r²SCAN+U predicts that NaBaVO₄ (sodium barium orthovanadate) (space group P-1) has a magnetic moment of 0.0 μB per atom.
r²SCAN predicts that ScRh₄Zn₃ (space group Im-3m) has a magnetic moment of 0.0 μB per atom.
r²SCAN+U predicts that MnRuOCl₄ (space group C2/c) has a volumetric mass density of 3.58 g/cm^3.
PBE predicts that Ba2LaVO6 (space group Cmc21) has a volumetric mass density of 4.93 g/cm^3, an E_hull (compound itself excluded from the hull) of 10 meV/atom and a cohesive energy of 6.19 eV/atom.
r²SCAN gives Cs₂NiSb₂ (space group I4/m) a calculated bandgap energy of 0.0 eV.
r²SCAN+rVV10 gives BiSeCl (bismuth selenochloride) (space group Pnma) a volumetric mass density of 6.42 g/cm^3, an E_hull (compound itself excluded from the hull) of 8 meV/atom and a cohesive energy of 3.00 eV/atom.
PBE predicts that U₂SbN₂ (space group I4/mmm) has a volumetric mass density of 11.25 g/cm^3, an E_hull (compound itself excluded from the hull) of -155 meV/atom, a cohesive energy of 6.34 eV/atom and a DOS at E_F of 1.44 per eV per atom. As measured, U2SbN2 (I4/mmm) has a density of 11.116 g/cm³ ((Na0.25Bi0.75)2O2Cl type, X-ray density).
HSE06 gives Cs₂AuSn₂ (space group I-4) a calculated bandgap energy of 1.5 eV.
r²SCAN predicts that W₆OsBe (space group Pm-3) has a V/N of 15 Å³ per atom.
r²SCAN gives CsKAgF₆ (space group Cm) (remark: the magnetic order is undecided) a magnetic moment of 0.0 μB per atom.
r²SCAN gives Sc₂ZrSi₂ (space group P4/mbm) a volumetric mass density of 4.11 g/cm^3, an E_hull (compound itself excluded from the hull) of 110 meV/atom, a cohesive energy of 5.37 eV/atom and a DOS at E_F of 0.72 per eV per atom.
r²SCAN predicts that LaRh (space group Cmcm) has a volumetric mass density of 8.50 g/cm^3, a cohesive energy of 5.45 eV/atom and a DOS at E_F of 0.34 per eV per atom.
r²SCAN+rVV10 predicts that Re3SiAs6 (space group Fmm2) has a shear modulus of 125 GPa and a modulus of elasticity in tension of 306 GPa.
r²SCAN+rVV10 gives CoAlSi (space group F-43m) an average energy of the filled Co d states of -1.84 eV.
r²SCAN gives NH₄FeS₂ (space group C2/c) a formation energy of -0.5 eV/atom.
r²SCAN+rVV10 gives CdGeN2 (space group I-42d) a magnetic moment of 0.0 μB per atom.
PBE gives NaReO₄ (sodium perrhenate) (space group Cmcm) a V/N of 18 Å³ per atom.
PBE gives Ni₃S₄ (trinickel tetrasulfide) (space group Fd-3m) a magnetic moment of 0.0 μB per atom.
r²SCAN gives PbEuCl₄ (space group P4/mmm) a calculated direct band gap of 0.12 eV.
r²SCAN+U gives Ni3F10 (space group P-1) a formation energy of -1.7 eV/atom.
r²SCAN gives NaAlSeCl₂ (space group Ima2) a magnetic moment of 0.0 μB per atom.
r²SCAN+U gives CsKCoO₃ (space group Ama2) a magnetic energy difference ΔE = E_other − E_FM (lowest-energy other order) of -263 meV per magnetic atom.
r²SCAN+rVV10 predicts that IrSi₃As₃ (space group Cm) has a magnetic moment of 0.0 μB per atom.
HSE06 predicts that LiLu2CuSe4 (space group R-3m) has a calculated bandgap energy of 1.2 eV.
PBE gives Pr₂BeSiB₆ (space group Amm2) an incompressibility of 134 GPa.
r²SCAN predicts that Sc₂MgGa₂ (space group P4/mbm) has a magnetic moment of 0.0 μB per atom.
HSE06 predicts that PbF₄ (lead tetrafluoride) (space group I4₁/amd) has a calculated direct band gap of 3.53 eV.
r²SCAN predicts that Cu₂SiO₄ (space group I-42m) has a magnetic moment of 0.0 μB per atom.
r²SCAN gives Li₃MgPd₄Bi₂ (space group R3m) a V/N of 17 Å³ per atom.
r²SCAN+U gives LiAgCrF6 (space group C2) a formation energy of -2.5 eV/atom.
r²SCAN gives W₇Os₃B₂C₆ (space group P-6m2) a formation energy of -0.1 eV/atom.
r²SCAN+rVV10 predicts that FrCuNpTe₃ (space group Cmmm) has a volumetric mass density of 7.01 g/cm^3 and an E_hull (compound itself excluded from the hull) of 10 meV/atom.